Calculated properties

TASK gives an O vacancy with added NH near the interface of nitrided SiO2 on the polar faces of 4H-SiC (0.9 Å into the amorphous SiO2 from interface 1, the Si face, (0001), of 4H-SiC against nitrided SiO2) (remark: one site in one model; the passivant doesn't stay bonded at the defect; includes a wider rearrangement of the stack; the same calculation in HSE06 missed its lab check) a transition level above valence band of 4H-SiC (0/-2) of 2.55 eV.